DFT results

MgTiGa2 [P4/mmm, No. 123] (+1.6% axial strain along [001] at fixed cross-section) was studied in r²SCAN (remark: without LO-TO splitting), where its highest optical phonon frequency at Γ equals 323 cm^-1. Within r2SCAN+D3(BJ), Hf2TiS5Se [Cm, No. 8] (uniaxial strain ε = +3% along [100]) is found to have a longest Se–neighbour distance in the first coordination sphere of 2.647 angstrom and a mean lateral strain ε_lat of -0.545 %. Within optB86b-vdW, Hf3V2CN4 [P3m1, No. 156] (cell parameters taken from Nb3V2CN4) (remark: doubtful) is found to have a maximum spin magnetic moment on a single atom of 0.152 μ_B. BiN2F5 [Immm] (+1.2% shear strain between [010] and [100]) was studied in LDA (remark: doubtful: it relaxed to a cell whose proportions differ from the given one's by over 8%), where its frequency of the lowest Γ-point optical mode (negative values denote imaginary frequencies) equals -71.33 cm^-1.